formula, symmetry, method, remark, energy of mixing from ScPt2Ag and ScCo2Ag in the P4/mmm structure [meV/atom]
ScCoPtAg intermetallic, "Pmmm, orthorhombic", r2SCAN+rVV10, doubtful: the cell and its end members may not have kept one structure, 10.02